r2SCAN run on Be2CdSe3 (Fdd2) finished: ΔE_hull = 52 meV/atom, atomization energy per atom = 3.54 eV per atom, volumetric mass density = 4.96 g/cm^3
r2SCAN run on PtPd6Ni2 (C2/m) finished: mean net atomic charge of Ni from Bader analysis = 0.37 e, mean net atomic charge of Pd from Bader analysis = -0.08 e, mean net atomic charge of Pt from Bader analysis = -0.25 e
r2SCAN run on BaSn4P6O24 (R-3) finished: bulk modulus (K) = 64.4 GPa
r2SCAN run on IrNiGe2 (Pmc21) finished: mean net atomic charge of Ni from Bader analysis = -0.11 e, mean net atomic charge of Ir from Bader analysis = -0.66 e, mean net atomic charge of Ge from Bader analysis = 0.38 e